| crystal | symmetry | method | formation energy [eV per atom] |
|---|---|---|---|
| Ir2Lu7S2 | Imm2, No. 44 | DFT (PBE) | -1.08 |